Zn substituting for In in Ba₉In₄N (P1̄, No. 2) (1 in 8) was studied in r2SCAN, where its DOS within ~0.4 eV of EF equals 0.952 states/eV per atom.
Within PET-OMat-S (machine-learned potential), the (001) surface of AuSnSb (P2₁3, No. 198) (6.6 Å film) (remark: doubtful: the cells may differ in a second way, such as a distortion that only some of them made, so their differences needn't come from the stated change) is found to have a surface formation energy of 0.4 J/m^2.
Mg₁₆C₁₆GeN₃₁ (R3m, No. 160) was studied in HSE06, where its calculated widest gap in the density of states around EF equals 2.128 eV, its calculated gap between the highest occupied and lowest unoccupied levels equals 0.575 eV and its highest spin moment of any atom equals 0.313 μB.
Within r2SCAN, the (112̄0) surface of Pt₃CuAl₆ (P3m1, No. 156) (8.4 Å film) is found to have a surface formation energy of 1.5 J/m^2.
Within r2SCAN, Cu substituting for Mg in Sr₄Mg₃ (Cmmm, No. 65) (1 in 12) (remark: doubtful: the cells may differ in a second way, such as a distortion that only some of them made, so their differences needn't come from the stated change) is found to have a ⟨dNN⟩ (dopant site, 12-fold coordination) of 3.786 Å.
Pt substituting for Cu in TiWNiCu (P4mm, No. 99) (1 in 8) was studied in LDA, where its DOS within ~0.4 eV of EF equals 0.930 states/eV per atom and its highest spin moment of any atom equals 0.000 μB.
A neutral Se monovacancy (site 2 of 4) in NbW₂ReSe₈ (Imm2, No. 44) (24-atom cell, from the pure elements) was studied in r²SCAN+rVV10 (remark: doubtful: it includes the strain energy of another functional's geometry), where its E_form equals 3.0 eV.
Within r2SCAN, a neutral Pb monovacancy (site 2 of 3) in Pb₃SnS₂Se₂ (Pmm2, No. 25) (32-atom cell) is found to have an average outward movement of the atoms coordinating the defect site of -0.014 Å and a greatest distance moved by any host atom of 0.303 Å.